formula; space group; method; result
Ba6Au3Bi intermetallic; No. 11; DFT (r2SCAN); "average net Bader charge per Ba atom 1.12 e; average net Bader charge per Au atom -1.62 e; average net Bader charge per Bi atom -1.85 e"
HfIr4Zn2Sn intermetallic; No. 123; DFT (r2SCAN); K_0 225 GPa